First-principles data

We ran r2SCAN-D4/SMD//B3LYP-D4 on the aqueous cleavage of the Si-N bond of Si(NH2)2F-N(SiH3)2 (a cluster model of silicon nitride) by acid hydrolysis with H3O⁺ (3 further explicit waters, etchant at 1 mol/L, associative path) (remark: this method missed its lab check; in ωB97M-V/SMD it lies below a neighboring minimum, so is no barrier from that side) and found that its ΔG‡ of TS3 (step with 2 H transfers) with respect to the separated reactants at 25 °C is -16.1 kJ mol⁻¹.
When the aqueous cleavage of the Si-Si bond of SiH3-SiH3 (a cluster model of silicon) by water (helped by ethylenediamine) (3 further explicit waters, etchant at 1 mol/L, associative path) is calculated with PBE0-D3(BJ)/SMD//B3LYP-D4 (remark: this method missed its lab check; in ωB97M-V/SMD it lies below a neighboring minimum, so is no barrier from that side), the ΔG(TS3, H transfer) vs. separated reactants at 25 °C is 45.4 kJ mol⁻¹.
We ran ωB97M-V/SMD//B3LYP-D4 on the aqueous SiF₃-OSi(OH)₃ + HF₂⁻ reaction (Si–O cleavage, SiO₂ cluster model) (associative pathway, 3 additional explicit waters, etchant concentration 1 mol/L) (remark: this method missed its lab check; in ωB97M-V/SMD it lies below a neighboring minimum, so is no barrier from that side) and found that its ΔG(TS3, H transfer) vs. separated reactants at 25 °C is -48.8 kJ mol⁻¹.
When aqueous-phase rupture of the Ge–O linkage in Ge(OH)₂F-OSiH₃, a cluster mimicking the oxide on SiGe, by the HF₂⁻ anion (associative pathway, 3 additional explicit waters, etchant concentration 1 mol/L) is calculated with r2SCAN-D4/SMD//B3LYP-D4 (remark: this method missed its lab check; in ωB97M-V/SMD it lies below a neighboring minimum, so is no barrier from that side), the ΔG(TS3, H transfer) vs. separated reactants at 25 °C is -24.9 kJ mol⁻¹.